Al4SiC4 in P63mc, uniaxial strain ε = +2.25% along [11-20] by r²SCAN -> static permittivity 14.9
K2CdSnS4 in I-42m, +1.5% biaxial strain in the (110) plane by r²SCAN -> static permittivity 8.7
Ba2SrCl6 in P-62m, applied [1-100]–[0001] shear of +1.5% by r²SCAN -> static permittivity 9.6
Ca3SbBr2Cl in P4/mmm by r²SCAN -> static permittivity 18.6
LiNbO3 (LN) in P4mm by r²SCAN -> static permittivity 33.5 [experiment: LiNbO3 (R3c): static permittivity 28 (single crystal, 298 K, component along modulating field)]
LaYO3 (lanthanum yttrium oxide) in P-6m2 by r2SCAN+D3(BJ) -> static permittivity 13.5 [experiment: LaYO3 (Pnma): static permittivity 29 (film, La2O3 and Y2O3 combined 1:1)]
Zn2AsN3 in Cmc21 by r2SCAN+D4 -> static permittivity 10.6
Ag2B2TeS2Se in C2, under biaxial strain of +2.4% in the (001) plane by PBEsol -> static permittivity 12.4
ordered ZnS0.8Te0.2 in I-4m2 by r²SCAN -> static permittivity 9.2
Bi2Sn2O7 (bismuth pyrostannate) in C2/m, pressure: 12 GPa by r2SCAN+D3(BJ) -> static permittivity 30.4
SiO2 (silicon dioxide) in C2, uniaxial strain ∥ [100]: +1.5%, transverse dimensions constant by r²SCAN -> static permittivity 3.3 [experiment: unstrained SiO2 (amorphous, silica glass): static permittivity 3.8 (298 K)]
YTlS2 in R-3m by PBEsol -> static permittivity 23.1
LiCaBN2 in I-4m2 by PBEsol -> static permittivity 11.1
LiMgTlO3 in Imm2 by PBEsol -> static permittivity 18.7
Ag6TaNbS8 in P-4m2 by r²SCAN -> static permittivity 4.9
ceria (cerium(IV) oxide), applied [001]–[110] shear of +1.5% by r2SCAN+D3(BJ) -> static permittivity 27.7 [experiment: unstrained CeO2 (Fm-3m): static permittivity 22 (ceramic)]